TiSi₃O₈ (C2/m, No. 12); PBEsol; atomic volume 8.5 Å³ per atom
ReSnS₂Se₂ (P3m1, No. 156); LDA; D(EF) 0.512 states/eV per atom
TiSiO₄ (Cmmm, No. 65), (001) in-plane biaxial strain of +1.5%; PBEsol (remark: without LO-TO splitting); maximum zone-center phonon frequency (no LO-TO splitting) 820 cm⁻¹
MgCu₂SiS₄ (P3̄m1, No. 164); PBE; crystal density 3.307 g cm⁻³; mean nearest-neighbor separation 2.208 Å; length of lattice vector a 3.582 Å; unit-cell parameter c 13.90 Å; mean distance between the S site and its first-shell neighbors 2.302 Å [experiment: MgCu2SiS4 (orthorhombic, Pmn21): density = 3.392 g/cm³ (from X-ray cell)]
Ge₃Si₈C (Cm, No. 8), uniaxial strain ∥ [100]: -4.5%; r2SCAN; length of lattice vector a 8.486 Å; unit cell dimension b 3.792 Å; unit-cell parameter c 15.06 Å; crystal density 3.243 g cm⁻³; mean nearest-neighbor separation 2.212 Å; d_min(C–first shell) 1.934 Å
Ta₃NbSi₄ (Pmm2, No. 25); PET-OMAD-S (machine-learned potential); ΔHf -0.38 eV per atom
Zr₃GeO₈ (Pmmm, No. 47), uniaxial [010] strain of +3%, laterally clamped; HSE06@PBE; theoretical smallest direct gap 2.857 eV
SnTiSr₂O₆ (P4/mmm, No. 123); r2SCAN (remark: doubtful: it includes the strain energy of another functional's geometry); ΔHf -2.98 eV per atom